| Compound | Space group | Case | Theory | Remark | Result |
|---|---|---|---|---|---|
| α-quartz SiO2 | P3_221, no. 154 | Li interstitial complexed with a Mg substitutional on Si (Li_i–Mg_Si), charge 0, spin 1/2, about C1 symmetry, nucleus: Si with 4 O at 1.60 to 1.63 Å, 3.73 Å from the atom with the most spin | r²SCAN on HSE06 geometries | the isotropic part lacks core polarization | isotropic hyperfine constant a(²⁹Si) 3.54 MHz; anisotropic ²⁹Si hyperfine constant b (A∥ = a + 2b) -0.33 MHz |
| monoclinic HfO2 | P2_1/c, no. 14 | Si substitutional on Hf complexed with a Ba substitutional on Hf (Si_Hf–Ba_Hf), net charge -2 e | DFT (r2SCAN) | - | Q_O (Bader, single atom at r = 1.1 Å from the defect centre) -1.51 e; Q_O (Bader, single atom at r = 1.9 Å from the defect centre) -1.42 e; Q_O (Bader, single atom at r = 2.2 Å from the defect centre) -1.48 e; Q_O (Bader, single atom at r = 2.7 Å from the defect centre) -1.34 e; Q_Hf (Bader, single atom at r = 2.9 Å from the defect centre) 2.63 e; Bader charge on a single O atom at 3.2 Å from the defect centre, the lower of 2 distinct values there -1.46 e |